DFT (PBE) gives VBeC (P4/nmm) a cell volume per atom of 8 Å^3/atom.

r²SCAN+rVV10 predicts that MnSbF5 (P-1) has a cell volume per atom of 14 Å^3/atom.